We ran DFT (r2SCAN) on monoclinic Be₂Ga₂Al₄O₁₁ (C2/c, #15) and found that its volume is 8.9 Å³ per atom.